Calculated properties

RPA+ on r²SCAN's orbitals gives K migration by the interstitial mechanism in CdTe (zinc-blende, charge +1) (remark: this method missed its lab check) an energy barrier for migration in three dimensions of 0.94 eV.
r²SCAN predicts that a disordered solid solution of Ti$_{0.75}$Fe$_{0.25}$B (Pnma) has an alloy mixing energy E$_{mix}$ of 20.9 meV atom⁻¹, an interaction parameter Ω of 0.223 eV per shared site, a ρ of 5.05 g/cm^3 and a deviation from Vegard's law, (V − V$_{Vegard}$)/V$_{Vegard}$ of 0.4 %.
HSE predicts that a disordered solid solution of Co$_{0.25}$Zn$_{0.75}$TiO$_{3}$ (R$\bar{3}$) has a calculated E$_{gap}$ of 3.78 eV.
DD-RSH-CAM gives substitutional N on the S site in AsSF (P2$_{1}$/m) (remark: further charges may be stable) a (0/-) level relative to the valence band maximum of 1.94 eV and a (0/-) level's depth below the conduction band minimum of 2.30 eV.
r²SCAN with HSE06 band edges gives interstitial Li in alpha-P3N5 (C2/c) (in equilibrium with the phases into which the crystal would decompose) (remark: further charges may be stable) a formation energy at the VBM for charge state +1 of -0.95 eV.
HSE gives a disordered solid solution of (Ga$_{0.375}$Al$_{0.625}$)$_{2}$O$_{3}$ (C2/m) a calculated E$_{gap}$ of 5.44 eV.
r²SCAN predicts that a (001)-oriented Mg$_{2}$ZnS$_{3}$ surface (Cc) (S termination above Mg$_{2}$Zn and, on the other side, 2 S termination above Mg$_{2}$Zn) has an average surface energy of the two slab faces of 1.11 J m⁻² and a directionally averaged mean tensile surface stress f of -0.2 N/m.
HSE predicts that substitutional C on the Si site next to substitutional Ti on the Si site in β-silicon nitride has a total magnetic moment in charge state +1 of 1 Bohr magnetons, a total magnetic moment in charge state 0 of 0 Bohr magnetons, a total magnetic moment in charge state -1 of 1 Bohr magnetons and a total magnetic moment in charge state -3 of 1 Bohr magnetons.